Compound  Symmetry  Case  Functional  Remark  Energy of substitution [eV]
orthorhombic ordered Ta₀.₁₈₇₅Nb₀.₈₁₂₅  Amm2  Ta-site W (next to 6 Nb and 2 Ta), 1 out of 6  r2SCAN  -  -0.12
tetragonal Au₂Cu₂Sn  P4/mbm  Sn-site Pb, 1 out of 6  SOGGA  doubtful: it includes the strain energy of another functional's geometry  0.58
tetragonal ScZr₅Ru₄  P4/mmm  Zr-site Ta (site 3 of 3), 1 out of 20  r2SCAN+SOC  doubtful: it includes the strain energy of another functional's geometry  0.65
rhombohedral MgCN₂  R3̄m  Mg-site Cd, 1 out of 8  PET-OMat-S (machine-learned potential)  -  2.99
tetragonal AgInSe₂  -  Ag-site Be, 1 out of 8  HSE06  doubtful: it includes the strain energy of another functional's geometry  0.52
cubic ZrCu₂Ga  Fm3̄m  Ga-site Si, 1 out of 8  PET-OMAD-S (machine-learned potential)  -  0.29
Li2SrSnSe4  I-42m  Na substituting for Li, 1 in 8  r2SCAN+SOC  doubtful: it includes the strain energy of another functional's geometry  0.30
hexagonal GeSb4Te7  P-3m1  Ti substituting for Ge, 1 in 4  vdW-DF  doubtful: it includes the strain energy of another functional's geometry  -0.55
cubic CaLaPdCu  F4̄3m  La-site Ba, 1 out of 8  r2SCAN  doubtful  0.74
CaGeO₃ wollastonite  -  Ge-site Au (site 2 of 3), 1 out of 6  PBEsol  doubtful: two programs disagree under PBEsol  7.03
Zn2GeSiP4  I-4  B substituting for Si, 1 in 4  PBEsol  -  1.16
monoclinic CaGa₄O₇  C2/c  O-site S (site 1 of 4), 1 out of 14  MS-B86bl  doubtful: it includes the strain energy of another functional's geometry  2.79